Computed values

Compound; Space group; Case; Method; Remark; Result
NiSeO3; Pnma; (100) surface, 8.8 Å film; PBEsol+DMFT; not the ground state; "largest lasting magnetic moment of any d shell in the paramagnetic regime 1.894 μ_B; maximum short-time (τ = 0) d-shell moment 1.924 μ_B"
AlPdZr2; P4/mmm; (110)-oriented surface, 4.2 Å thick film; PBEsol+DMFT; -; "largest lasting magnetic moment of any d shell in the paramagnetic regime 0.000 μ_B; maximum short-time (τ = 0) d-shell moment 0.797 μ_B; mass enhancement m*/m 1.003"
HfRh2Co; P4/mmm; -; PBEsol+DMFT; -; "largest lasting magnetic moment of any d shell in the paramagnetic regime 1.365 μ_B; maximum short-time (τ = 0) d-shell moment 1.797 μ_B"
HfNiP; Pnma; Y_Hf, site fraction 1/8; PBEsol+DMFT; -; "largest lasting magnetic moment of any d shell in the paramagnetic regime 0.044 μ_B; maximum short-time (τ = 0) d-shell moment 0.990 μ_B"
rhombohedral BFO; -; Rh_Bi, site fraction 1/8; PBEsol+DMFT; -; "largest lasting magnetic moment of any d shell in the paramagnetic regime 4.706 μ_B; maximum short-time (τ = 0) d-shell moment 4.733 μ_B"
B4Fe7Pd; Amm2; pair in the far arrangement; PBEsol+DMFT; -; "largest lasting magnetic moment of any d shell in the paramagnetic regime 1.470 μ_B; maximum short-time (τ = 0) d-shell moment 2.194 μ_B"
L12 Rh3V; -; Hf_V, site fraction 1/8; PBEsol+DMFT; -; "largest lasting magnetic moment of any d shell in the paramagnetic regime 0.104 μ_B; maximum short-time (τ = 0) d-shell moment 1.856 μ_B"
MnS4Ti; P2/m; As_S (next to 1 Mn and 2 Ti), site fraction 1/24; PBEsol+DMFT; -; "largest lasting magnetic moment of any d shell in the paramagnetic regime 2.906 μ_B; maximum short-time (τ = 0) d-shell moment 3.180 μ_B"
Ru3W; I4/mmm; -; PBEsol+DMFT; -; "largest lasting magnetic moment of any d shell in the paramagnetic regime 0.112 μ_B; maximum short-time (τ = 0) d-shell moment 1.558 μ_B; mass enhancement m*/m 1.157"
VMn2Al5; I4/mmm; -; PBEsol+DMFT; -; "largest lasting magnetic moment of any d shell in the paramagnetic regime 2.127 μ_B; maximum short-time (τ = 0) d-shell moment 2.668 μ_B"
Co3Pd; P63/mmc; (10-10) surface, 8.9 Å film; PBEsol+DMFT; -; "largest lasting magnetic moment of any d shell in the paramagnetic regime 1.555 μ_B; maximum short-time (τ = 0) d-shell moment 1.870 μ_B; mass enhancement m*/m 4.013"
HgNi5; Cmmm; -; PBEsol+DMFT; -; "largest lasting magnetic moment of any d shell in the paramagnetic regime 0.312 μ_B; maximum short-time (τ = 0) d-shell moment 1.017 μ_B; mass enhancement m*/m 2.303"
PdNiSn; P21/m; -; PBEsol+DMFT; -; "largest lasting magnetic moment of any d shell in the paramagnetic regime 0.056 μ_B; maximum short-time (τ = 0) d-shell moment 0.965 μ_B; mass enhancement m*/m 1.290"
B2Ir5Mg2Mn; P4/mbm; -; PBEsol+DMFT; not the ground state; "largest lasting magnetic moment of any d shell in the paramagnetic regime 3.242 μ_B; maximum short-time (τ = 0) d-shell moment 3.475 μ_B"
CoCrP; Pnma; -; PBEsol+DMFT; -; "largest lasting magnetic moment of any d shell in the paramagnetic regime 1.261 μ_B; maximum short-time (τ = 0) d-shell moment 2.318 μ_B; mass enhancement m*/m 2.301"
HgFeC4N4S4; I-4; B substituting for C, 12.5% B; PBEsol+DMFT; -; "largest lasting magnetic moment of any d shell in the paramagnetic regime 4.542 μ_B; maximum short-time (τ = 0) d-shell moment 4.589 μ_B"
AuMn2N; R-3m; (11-20)-oriented surface, 4.3 Å thick film; PBEsol+DMFT; -; "largest lasting magnetic moment of any d shell in the paramagnetic regime 3.709 μ_B; maximum short-time (τ = 0) d-shell moment 3.862 μ_B"
Nb2W; I4/mmm; -; PBEsol+DMFT; -; "largest lasting magnetic moment of any d shell in the paramagnetic regime 0.098 μ_B; maximum short-time (τ = 0) d-shell moment 1.723 μ_B; mass enhancement m*/m 1.065"
Cu2C3S3; P-1; Si substituting for C (site 3 of 3), 16.7% Si; PBEsol+DMFT; -; "largest lasting magnetic moment of any d shell in the paramagnetic regime 0.036 μ_B; maximum short-time (τ = 0) d-shell moment 0.433 μ_B"
antiperovskite Co3CuN; -; -; PBEsol+DMFT; -; "largest lasting magnetic moment of any d shell in the paramagnetic regime 0.869 μ_B; maximum short-time (τ = 0) d-shell moment 1.603 μ_B"
LaNbOP; P4/nmm; -; PBEsol+DMFT; -; "largest lasting magnetic moment of any d shell in the paramagnetic regime 0.166 μ_B; maximum short-time (τ = 0) d-shell moment 1.721 μ_B; mass enhancement m*/m 1.139"
MnPdP; P31m; -; PBEsol+DMFT; -; "largest lasting magnetic moment of any d shell in the paramagnetic regime 2.539 μ_B; maximum short-time (τ = 0) d-shell moment 2.951 μ_B"
CaCuO2; P4/mmm; N substituting for O, 1 in 16; PBEsol+DMFT; -; "largest lasting magnetic moment of any d shell in the paramagnetic regime 0.442 μ_B; maximum short-time (τ = 0) d-shell moment 0.892 μ_B"
TiCo5; Cmmm; (100) surface, 3.5 Å film; PBEsol+DMFT; -; "largest lasting magnetic moment of any d shell in the paramagnetic regime 1.232 μ_B; maximum short-time (τ = 0) d-shell moment 1.721 μ_B; mass enhancement m*/m 3.999"
MgMnO2; C2/m; neutral Mg vacancy, 32-atom cell; PBEsol+DMFT; -; "largest lasting magnetic moment of any d shell in the paramagnetic regime 4.843 μ_B; maximum short-time (τ = 0) d-shell moment 4.858 μ_B"
Ni2PTe2; P6_3/mmc; two-dimensional crystal, 3 monolayers; PBEsol+DMFT; -; "largest lasting magnetic moment of any d shell in the paramagnetic regime 0.058 μ_B; maximum short-time (τ = 0) d-shell moment 1.016 μ_B; mass enhancement m*/m 1.134"
SbSiV; P4/nmm; Zr_V, site fraction 1/8; PBEsol+DMFT; -; "largest lasting magnetic moment of any d shell in the paramagnetic regime 0.168 μ_B; maximum short-time (τ = 0) d-shell moment 1.876 μ_B"
Nb2Si6Ta; C222; -; PBEsol+DMFT; -; "largest lasting magnetic moment of any d shell in the paramagnetic regime 0.058 μ_B; maximum short-time (τ = 0) d-shell moment 1.710 μ_B; mass enhancement m*/m 1.043"
AlFe6Ge; P-6m2; Co_Fe (site 1 of 2), site fraction 1/18; PBEsol+DMFT; -; "largest lasting magnetic moment of any d shell in the paramagnetic regime 1.661 μ_B; maximum short-time (τ = 0) d-shell moment 2.269 μ_B"
VMo4GeSi2; I4/mcm; (101) surface, 6.5 Å film; PBEsol+DMFT; -; "largest lasting magnetic moment of any d shell in the paramagnetic regime 0.353 μ_B; maximum short-time (τ = 0) d-shell moment 1.944 μ_B; mass enhancement m*/m 1.178"
Fe2MnNi3; P4/mmm; -; PBEsol+DMFT; -; "largest lasting magnetic moment of any d shell in the paramagnetic regime 2.305 μ_B; maximum short-time (τ = 0) d-shell moment 2.861 μ_B"
Fe3In; P63/mmc; neutral In vacancy, 24-atom cell; PBEsol+DMFT; -; "largest lasting magnetic moment of any d shell in the paramagnetic regime 2.225 μ_B; maximum short-time (τ = 0) d-shell moment 2.574 μ_B"